Calculated properties

The etch step (*O)2ZrF2 + H2O(g) → (*O)ZrF2(OH)···*OH (H2O adding across the Zr-O back bond; once the site has reacted with 1 HF; Zr in place of the reacting Si atom; the site also has a dative bond to *OH) on α-cristobalite SiO2(101) surface with 4.9 single silanols/nm² (1.63 nm² surface cell) was studied in r²SCAN+rVV10, where its barrier ZPE correction (referenced to the adsorbed initial state) equals -0.12 eV, its ZPE(TS) − ZPE(separated reactants) equals -0.02 eV, its ΔZPE_ads (before reaction) equals 0.1 eV and its vibrational zero-point correction to the product energy with respect to the infinitely separated reactants equals 0.05 eV.
The etch step CH3Cl(g) → CH3 (on 3 Cu) + Cl (on 3 Cu) (CH3Cl breaking its C-Cl bond) on bare Cu(111) (0.88 nm² cell) was studied in r²SCAN+rVV10, where its ZPE correction to Ea (from the adsorbed state) equals -0.11 eV, its zero-point correction to the apparent activation barrier, measured from the separated reactants equals -0.08 eV, its zero-point vibrational energy correction to the adsorption energy before reaction equals 0.02 eV and its zero-point contribution to the reaction energy, referenced to the separated reactants and taken to the product equals -0.07 eV.
The reaction SiH3Cl(g) → SiH3* + Cl* (dissociative adsorption) at the two atoms of one dimer (bare Si and bare Si) on otherwise H-terminated Si(001)-(2×1) (2.36 nm² surface cell) was studied in r²SCAN+rVV10, where its zero-point vibrational contribution to the activation energy out of the adsorbed precursor state equals -0.02 eV, its ΔZPE of the transition state relative to the separated reactants equals 0.02 eV, its ΔE_ZPE of adsorption, prior to reaction equals 0.03 eV and its ΔE_ZPE of the product state, referenced to the separated reactants equals 0.02 eV.
Within r²SCAN+rVV10, the reaction PH2* → PH* + H* (decomposition of an adsorbed fragment; the group's H moves to a surface Ge atom that is three or more bonds from its site, and its P atom bonds to a surface Sn atom that is bonded to its site) at the two atoms of one dimer (Ge-PH2 and Sn-H) on Ge(001)-(2×1), bare except at the reaction site (2.56 nm² surface cell) is found to have an E_ZPE(TS) − E_ZPE(initial state) of -0.12 eV and a zero-point correction to ΔE_rxn of -0.02 eV.
Within r²SCAN+rVV10, the reaction Ru(dmbd)(CO)3 → Ru(dmbd)(CO)2* + CO* (dissociative adsorption; dmbd = 2,3-dimethylbutadiene) on bare TiN(100) (1.16 nm² cell) is found to have a zero-point vibrational contribution to the activation energy out of the adsorbed precursor state of -0.04 eV, a ΔZPE of the transition state relative to the separated reactants of -0.05 eV and a ΔE_ZPE of adsorption, prior to reaction of 0.00 eV.
The reaction GeH4(g) → GeH3* + H* (dissociative adsorption) at the two atoms of one dimer (bare Ge and bare Ge) on clean Si(001)-(2×1) surface (2.36 nm² surface cell) was studied in r²SCAN+rVV10, where its zero-point vibrational contribution to the activation energy out of the adsorbed precursor state equals -0.05 eV, its ΔZPE of the transition state relative to the separated reactants equals -0.02 eV, its ΔE_ZPE of adsorption, prior to reaction equals 0.03 eV and its ΔE_ZPE of the product state, referenced to the separated reactants equals 0.04 eV.
Within r²SCAN+rVV10, the reaction Ga (adatom) + Al (top layer) → Ga (top layer) + Al (adatom) (an adatom's exchange into the top layer) on AlN(10-10) surface without adsorbates (1.23 nm² surface cell) is found to have an E_ZPE(TS) − E_ZPE(initial state) of -0.03 eV and a zero-point correction to ΔE_rxn of -0.01 eV.
The reaction H2(g) + Cl* → H* + HCl(g) (exchange with a surface group; the two bonds swap partners) at a surface Ge atom on Ge(001)-(2×1)-Cl surface (2.56 nm² surface cell) was studied in r²SCAN+rVV10, where its zero-point vibrational contribution to the activation energy out of the adsorbed precursor state equals 0.04 eV, its ΔZPE of the transition state relative to the separated reactants equals 0.08 eV, its ΔE_ZPE of adsorption, prior to reaction equals 0.03 eV and its zero-point vibrational energy (ZPVE) correction to the reaction energy between separated reactants and separated products equals 0.07 eV.